Task: estimate the DFT-PBEsol result for Mg substituting for Sc in Sc4Ru3In in P4/mmm (1 in 16).
Answer: density of electronic states g(E) within roughly 0.4 eV on either side of the Fermi level 0.526 states/eV per atom

Q: What does PET-OMat-S (machine-learned potential) give for In1 Mg1 Zn1 in P-6m2, No. 187?
A: The lowest zone-center optical phonon frequency (negative if imaginary) is 66.42 1/cm.

Q: What does WC give for KAgZrF6 in P312?
A: The theoretical widest DOS gap near the Fermi level E_F is 3.392 eV and the theoretical HOMO-LUMO energy gap ΔE_HL is 3.392 eV.

Task: estimate the DFT-PBEsol result for a neutral Au interstitial in Y4AuAg3 in P4/mmm (32-atom cell, from the pure elements) (remark: doubtful).
Answer: energy of formation 0.91 eV

Q: What does DFT-PBEsol give for Pb6 S8 Se1 Sn6 Te3 in Cm, No. 8?
A: The volume is 26.6 A^3/atom.

Task: estimate the DFT-HSE06 result for substitutional Zn on the Mg site in Mg1 Ni1 Sc2 in P4/mmm, No. 123 (1 in 8).
Answer: energy of substitution -0.24 eV

Q: What does DFT-HSE06 give for a neutral missing Si atom in K2 Mg2 O7 Si2 in P-31m, No. 162 (39-atom cell)?
A: The theoretical widest DOS gap near the Fermi level E_F is 2.944 eV, the theoretical HOMO-LUMO energy gap ΔE_HL is 0.000 eV, the net spin magnetic moment per cell is 4 μB and the largest single-site spin moment (m_max) is 0.900 μB.

Q: What does DFT-PBEsol give for a (100) slab of Al2 Mo2 Ti1 in P4/mbm, No. 127 (13.5 Å film)?
A: The surface energy γ is 2.80 J/m^2.

Task: estimate the DFT-r2SCAN result for the (100) surface of Co2PdNi in I-4m2 (3.6 Å film) (remark: doubtful).
Answer: spin polarization near the Fermi level -64.50 %

Q: What does DFT-r2SCAN give for Cl substituting for O (next to 1 Nb) in ZrNbO4F in P2221 (1 in 16)?
A: The unit cell dimension a is 4.268 Å, the b is 6.210 Å, the lattice constant c is 7.299 Å, the mean shortest interatomic distance from the doping site is 2.409 Å and the per-atom volume change ΔV/V_0 is 3.655 %.

Q: What does DFT-r2SCAN give for substitutional Sb on the Te site (site 1 of 2) in S1 Se1 Te1 Zn3 in Pm, No. 6 (1 in 4) (remark: doubtful)?
A: The energy of substitution is 1.61 eV.

Task: estimate the DFT-HSE06 result for a (100) slab of O3 V1 Zn1 in Pnma, No. 62 (5.1 Å film).
Answer: theoretical E_gap 2.67 eV

Q: What does DFT-PBEsol give for a neutral Pt vacancy in YbPt2 in Fd-3m (24-atom cell) (remark: doubtful)?
A: The density of electronic states g(E) within roughly 0.4 eV on either side of the Fermi level is 0.581 states/eV per atom.

Q: What does DFT-HSE06 give for substitutional Al on the Ga site in Ga2 Sc1 Zn2 in I4/mmm, No. 139 (1 in 10)?
A: The density of electronic states g(E) within roughly 0.4 eV on either side of the Fermi level is 0.202 states/eV per atom.

Task: estimate the DFT-PBEsol result for Mn substituting for Ni (site 2 of 3) in IrCo10Ni3 in P3m1 (16.7% Mn).
Answer: density of electronic states g(E) within roughly 0.4 eV on either side of the Fermi level 1.057 states/eV per atom, spin polarization near the Fermi level -43.02 %, net spin magnetic moment per cell 34.65 μB and largest single-site spin moment (m_max) 1.761 μB

Task: estimate the DFT-PBEsol result for substitutional P on the O site (site 1 of 4) in monoclinic aluminum orthoniobate (1 in 32).
Answer: net spin magnetic moment per cell 1 μB and largest single-site spin moment (m_max) 0.388 μB